{"compound": "tetragonal Zn₅S₂Se₂Te(100) surface", "space_group": "I4̄m2, tetragonal", "system": "d_slab = 6.1 Å", "method": "AM05", "calculated E_gap [eV]": 1.7}
{"compound": "monoclinic Sc₄YN₅(100) surface", "space_group": "C2/m, monoclinic", "system": "d_slab = 4.7 Å", "method": "r2SCAN", "electron work function [eV]": 3.7}
{"compound": "tetragonal Cs₂Li₂Br₃Cl", "space_group": "P4mm, tetragonal", "method": "revPBE+D3(BJ)", "ΔH_f [eV per atom]": -2.0}
{"compound": "trigonal HgZnSe₂", "space_group": "P3m1, trigonal", "method": "Stillinger-Weber (force field)", "VRH shear modulus G [GPa]": 22.50, "VRH-averaged elastic modulus E [GPa]": 59.87, "C11 [GPa]": 100.4, "C12 [GPa]": 47.18, "C13 [GPa]": 38.57, "C33 [GPa]": 84.48}
{"compound": "trigonal SnGe₂", "space_group": "P3m1, trigonal", "system": "P atom occupying a Ge lattice site (PGe) (next to 3 Ge and 1 Sn), 1 out of 16", "method": "r2SCAN", "unit-cell edge length a [Å]": 4.251, "cell length c [Å]": 10.30, "average nearest-neighbor distance at the 4-coordinate dopant site [Å]": 2.557, "atomic volume change ΔΩ/Ω_0 [%]": 0.056}
{"compound": "trigonal GaAs", "space_group": "P3̄m1, trigonal", "system": "Zn atom occupying a Ga lattice site (ZnGa), 1 out of 18", "method": "PBE", "unit-cell edge length a [Å]": 3.763, "cell length c [Å]": 6.441, "average nearest-neighbor distance at the 6-coordinate dopant site [Å]": 2.690, "atomic volume change ΔΩ/Ω_0 [%]": -0.372}
{"compound": "trigonal PtNi₂CuAl₆(112̄0) surface", "space_group": "P3m1, trigonal", "system": "d_slab = 4.1 Å", "method": "PBEsol", "specific surface energy [J m⁻²]": 1.7}
{"compound": "rhombohedral AuAgI₂(112̄0) surface", "space_group": "R3m, rhombohedral", "system": "d_slab = 4.6 Å", "method": "revPBE", "electron affinity χ [eV]": 3.1}
{"compound": "B20 PtAl", "space_group": "P2₁3, cubic", "method": "PET-OMAD-S (machine-learned potential)", "average volume per atom [A^3/atom]": 14}
{"compound": "rhombohedral W₆Mo", "space_group": "R3̄, rhombohedral", "method": "MACE-MPA-0 (machine-learned potential)", "C44 [GPa]": 156.0, "Hill-averaged Poisson ratio": 0.319, "longitudinal wave velocity of the polycrystalline aggregate [km/s]": 5.579, "transverse wave speed c_T in a polycrystalline solid [km/s]": 2.874, "Debye temperature Θ_D from the average sound velocity [K]": 380.5}
{"compound": "orthorhombic Hf₄NbC₃N₂", "space_group": "Imm2, orthorhombic", "method": "r2SCAN", "unit-cell edge length a [Å]": 3.239, "lattice constant b [Å]": 4.536, "cell length c [Å]": 16.13, "calculated density [g cm⁻³]": 12.20, "avg. NN distance r_NN [Å]": 2.250, "average distance between Hf and its 6 nearest neighbours [Å]": 2.278}
{"compound": "cubic Ge(110) surface", "space_group": "Ia3̄, cubic", "system": "7.3 Å thick hydrogen-passivated film", "method": "PBE", "electron affinity χ [eV]": 3.8}
{"compound": "pyrite-type SnO₂(001) surface", "space_group": "Pa3̄, cubic", "system": "d_slab = 10.2 Å", "experiment": "SnO2 (P42/mnm): electron affinity 4.5 eV", "method": "PBE", "electron affinity χ [eV]": 7.0}
{"compound": "orthorhombic Cs₂NaTaS₄", "space_group": "Fddd, orthorhombic", "method": "MACE-MPA-0 (machine-learned potential)", "highest Gamma-point phonon wavenumber of the calculated cell [cm⁻¹]": 418.4}
{"compound": "monoclinic HfZr₃Si₃Ge", "space_group": "Pm, monoclinic", "method": "PBE", "N(E) within ~0.4 eV of E_F [states/eV per atom]": 0.315}
{"compound": "orthorhombic Y₄O₄TeSe", "space_group": "Cmmm, orthorhombic", "method": "PBEsol", "directionally averaged hole effective mass (harmonic mean) [mₑ]": 0.546}